Compound, Space group, Case, Method, Remark, Result
InGaZnO4, P2/m, "Al on Ga's site next to a vacancy of Ga, Ga and Zn ordered in rows, charge -2, spin 1/2, about Cs symmetry, nucleus: Al with 5 O at 1.81 to 1.91 Å, part of the defect, 1.83 Å from the atom with the most spin", HSE06, -, spin density integrated over the atom's Voronoi cell -0.013 electrons; s-orbital spin population in the atom's PAW sphere -0.003 electrons; local p-channel spin population (PAW-sphere projection) -0.007 electrons; d-projected spin magnetization within the atom's PAW sphere -0.004 electrons
"model SiOCH: methylated a-SiO2, 2.8 Si-CH3 nm⁻², 1.4 OH nm⁻²", -, "reaction O-H* + BuCCH → O-(BuCCH·H)* (BuCCH = 1-hexyne), 1.45 nm² surface unit cell", rev-vdW-DF2//r2SCAN+rVV10, not checked against measurements; one patch of a glass that a learned potential made; the slab may have a lower form, reaction energy from the separated reactants to the adsorbed products -1.72 eV
the reaction Ru(acac)2(CO)2* → Ru(acac)2(CO)* + CO* on Ru(0001) precovered with 1.9 acac per nm², -, "1.59 nm² cell, acac: acetylacetonate", harmonic transition-state theory on rev-vdW-DF2, "this method missed its lab check on clean surfaces' barriers; the saddle has no imaginary mode on a rigid slab; may be too fast, as any rise to the separated fragments isn't counted", log10 of the forward rate constant in s⁻¹ at 200 °C 6.1; log10 of the forward rate constant in s⁻¹ at 300 °C 7.2; log10 of the forward rate constant in s⁻¹ at 400 °C 8.0
free-standing (111) slab of nonpolar orthorhombic (Pbcn) HfO2 with 8 cation layers, -, "indices based on a 4.9 × 5.7 × 5.2 Å unit cell, bare surfaces", r2SCAN+rVV10, the same calculation in HSE06 missed its lab check; the k-mesh can miss a band edge, ionisation energy from the bulk band edge (mean of both faces) 7.89 eV
atomic hydrogen occupying a subsurface interstice of the stepped Mo(321) facet, -, "weakest-bound of 6 H_ads per cell (10.8 nm⁻²) taken to its lowest-energy H_sub site ≤ 2.15 Å deep, the rest remaining H_ads", rev-vdW-DF2, -, largest atomic displacement in the host lattice caused by all the cell's hydrogen atoms together 0.28 Å; substrate distortion energy E_dist per cell from all hydrogen atoms combined 0.61 eV